Calculated properties

Formula	Space group	Theory	Result
CaSc2Pd3 intermetallic	No. 123	DFT-r2SCAN	electron-phonon coupling strength 0.25; Σλ_ν/λ for the three lowest phonon branches (ν = 1–3) 29 %; superconducting Tc 0.00 K; anisotropic superconducting transition temperature 0.00 K; electronic specific heat coefficient γ including electron-phonon enhancement 10 mJ/(K² mol of formula units); sum of the spin-up and spin-down DOS at the Fermi energy 0.57 per eV per atom
manganese cobalt silicide (MnCoSi)	No. 189	DFT-PBEsol	EPC constant λ for minority-spin electrons 0.71; minority-spin transport electron-phonon coupling constant 0.73
SrAl2 intermetallic	No. 74	DFT-r2SCAN	electron-phonon coupling strength 0.14; Σλ_ν/λ for the three lowest phonon branches (ν = 1–3) 20 %; superconducting Tc 0.00 K; anisotropic superconducting transition temperature 0.00 K; electronic specific heat coefficient γ including electron-phonon enhancement 1.3 mJ/(K² mol of formula units); sum of the spin-up and spin-down DOS at the Fermi energy 0.16 per eV per atom
BaPt2Al5	Immm	PBEsol + spin-orbit coupling	electron-phonon coupling strength 0.40; Σλ_ν/λ for the three lowest phonon branches (ν = 1–3) 20 %; superconducting Tc 0.30 K; anisotropic superconducting transition temperature 0.38 K; critical temperature Tc estimated with McMillan's equation 0.36 K; critical temperature Tc estimated with the Allen–Dynes equation 0.36 K
tantalum molybdenum nitride (TaMoN)	No. 129	DFT-r2SCAN	electron-phonon coupling strength 0.41; Σλ_ν/λ for the three lowest phonon branches (ν = 1–3) 38 %; superconducting Tc 0.48 K; anisotropic superconducting transition temperature 5.7 K; critical temperature Tc estimated with McMillan's equation 0.56 K; critical temperature Tc estimated with the Allen–Dynes equation 0.56 K
magnesium rhodium arsenide (MgRh6As4)	No. 187	DFT-r2SCAN	electron-phonon coupling strength 0.46; Σλ_ν/λ for the three lowest phonon branches (ν = 1–3) 21 %; superconducting Tc 0.70 K; anisotropic superconducting transition temperature 0.70 K; critical temperature Tc estimated with McMillan's equation 0.80 K; critical temperature Tc estimated with the Allen–Dynes equation 0.82 K
MgNiGa2 intermetallic	No. 63	DFT-r2SCAN	electron-phonon coupling strength 0.34; Σλ_ν/λ for the three lowest phonon branches (ν = 1–3) 26 %; superconducting Tc 0.00 K; anisotropic superconducting transition temperature 0.00 K; electronic specific heat coefficient γ including electron-phonon enhancement 4.2 mJ/(K² mol of formula units); sum of the spin-up and spin-down DOS at the Fermi energy 0.33 per eV per atom
Zr5Ge3N	No. 193	DFT-r2SCAN	electron-phonon coupling strength 0.40; Σλ_ν/λ for the three lowest phonon branches (ν = 1–3) 20 %; superconducting Tc 0.33 K; anisotropic superconducting transition temperature 0.34 K; critical temperature Tc estimated with McMillan's equation 0.38 K; critical temperature Tc estimated with the Allen–Dynes equation 0.39 K
Fe9Co7	Pm-3m	DFT-PBEsol	EPC constant λ for minority-spin electrons 0.38; minority-spin transport electron-phonon coupling constant 0.41
Y4TeS3	No. 194	DFT-r2SCAN	electron-phonon coupling strength 0.32; Σλ_ν/λ for the three lowest phonon branches (ν = 1–3) 10 %; superconducting Tc 0.00 K; anisotropic superconducting transition temperature 0.00 K; electronic specific heat coefficient γ including electron-phonon enhancement 8.0 mJ/(K² mol of formula units); sum of the spin-up and spin-down DOS at the Fermi energy 0.32 per eV per atom
Zr5Al3C	P63/mcm	DFT-r2SCAN	electron-phonon coupling strength 1.20; Σλ_ν/λ for the three lowest phonon branches (ν = 1–3) 56 %; superconducting Tc 6.4 K; anisotropic superconducting transition temperature 7.9 K; critical temperature Tc estimated with McMillan's equation 6.8 K; critical temperature Tc estimated with the Allen–Dynes equation 7.4 K
yttrium nickel carbide (YNiC)	No. 131	DFT-r2SCAN	electron-phonon coupling strength 0.12; Σλ_ν/λ for the three lowest phonon branches (ν = 1–3) 22 %; superconducting Tc 0.00 K; anisotropic superconducting transition temperature 0.00 K; electronic specific heat coefficient γ including electron-phonon enhancement 2.9 mJ/(K² mol of formula units); sum of the spin-up and spin-down DOS at the Fermi energy 0.37 per eV per atom
SrIrGa6	P4/mmm	PBEsol + spin-orbit coupling	electron-phonon coupling strength 0.52; Σλ_ν/λ for the three lowest phonon branches (ν = 1–3) 32 %; superconducting Tc 0.92 K; anisotropic superconducting transition temperature 0.91 K; critical temperature Tc estimated with McMillan's equation 1.1 K; critical temperature Tc estimated with the Allen–Dynes equation 1.1 K
Co2Ni intermetallic	No. 63	DFT-PBEsol	EPC constant λ for minority-spin electrons 0.46; minority-spin transport electron-phonon coupling constant 0.46
Ca2MgPt2 intermetallic	No. 71	PBEsol + spin-orbit coupling	electron-phonon coupling strength 0.22; Σλ_ν/λ for the three lowest phonon branches (ν = 1–3) 36 %; superconducting Tc 0.00 K; anisotropic superconducting transition temperature 0.00 K; electronic specific heat coefficient γ including electron-phonon enhancement 6.6 mJ/(K² mol of formula units); sum of the spin-up and spin-down DOS at the Fermi energy 0.46 per eV per atom
barium palladium phosphide (BaPd2P2)	No. 123	DFT-r2SCAN	electron-phonon coupling strength 0.33; Σλ_ν/λ for the three lowest phonon branches (ν = 1–3) 27 %; superconducting Tc 0.00 K; anisotropic superconducting transition temperature 0.00 K; electronic specific heat coefficient γ including electron-phonon enhancement 3.1 mJ/(K² mol of formula units); sum of the spin-up and spin-down DOS at the Fermi energy 0.20 per eV per atom